Calculated properties

Bi2Hf46O94(O2) (space group Imm2) / HSE / calculated band gap 4.06 eV
orthorhombic Ti$_5$Ca$_2$O$_9$ (space group Pmm2) / r2SCAN+U / density 4.10 g/cm³ / energy above competing phases 158 meV/atom
(110)-oriented L21 SnMnCo$_2$ surface / r²SCAN / work function 4.48 eV
triclinic Al$_2$Ni$_7$O$_{10}$ (space group P-1) / r2SCAN+U / density 5.92 g/cm³ / energy above competing phases 57 meV/atom